ordered K0.5Rb0.5BrF in I4mm, #107 / GAM / direction-averaged optical dielectric constant: 2.736 / n_avg (long-wavelength limit, mean over directions): 1.654 / double refraction (n_e − n_o): 0.403
MgZn5SSe5 in Pm, #6 / r²SCAN+D4 / direction-averaged optical dielectric constant: 5.853 / n_avg (long-wavelength limit, mean over directions): 2.419
Ag2AsOF5 in Imm2 / SG4 / direction-averaged optical dielectric constant: 2.500 / n_avg (long-wavelength limit, mean over directions): 1.581
Bi2VSbO8 in I-4, #82 / PBEsol / direction-averaged optical dielectric constant: 6.657 / n_avg (long-wavelength limit, mean over directions): 2.580 / double refraction (n_e − n_o): -0.099
Sr4Sb2O in I4mm / LDA (remark: doubtful) / direction-averaged optical dielectric constant: 9.898 / n_avg (long-wavelength limit, mean over directions): 3.146
BaSrLaNbO6 in Cm / GAM / direction-averaged optical dielectric constant: 4.719 / n_avg (long-wavelength limit, mean over directions): 2.172
ordered Ba0.5Ca0.5HfO3 in Imm2, #44, with the lattice vectors of SrCaHf2O6 / r²SCAN+D3(BJ)-ATM / direction-averaged optical dielectric constant: 4.241 / n_avg (long-wavelength limit, mean over directions): 2.059
K2ScSbTe4 in P2/m, #10 / PBEsol (remark: doubtful) / direction-averaged optical dielectric constant: 10.74 / n_avg (long-wavelength limit, mean over directions): 3.277
Ba2ZnTeO6 in Fm-3m, #225 / SG4 (remark: doubtful) / direction-averaged optical dielectric constant: 4.866 / n_avg (long-wavelength limit, mean over directions): 2.206
Cs2Rb2AuBr3 in Cmmm, #65 / PBEsol / direction-averaged optical dielectric constant: 2.903 / n_avg (long-wavelength limit, mean over directions): 1.704
LiHF in C2/m, #12 / PBEsol / direction-averaged optical dielectric constant: 1.983 / n_avg (long-wavelength limit, mean over directions): 1.408
CaGa2SiP4 in I-42m, #121 / PBEsol (remark: doubtful) / direction-averaged optical dielectric constant: 11.29 / n_avg (long-wavelength limit, mean over directions): 3.360